PBEsol on r2SCAN+rVV10 geometries gives a suspended 6-cation-layer-thick TiO2 membrane cut parallel to the (101) plane of anatase (I41/amd) (2×1 cell, bare, doped with 1 Al for Ti and 1 F for O per 39 Å² cell, dopants in the second cation layer) (remark: not checked against measurements) a solution energy (taking up corundum and HF and giving off rutile TiO2 and H2O) of -0.269 eV per Al and a change in vacuum-level offset upon doping (face nearer the dopants minus far face) of 0.06 eV.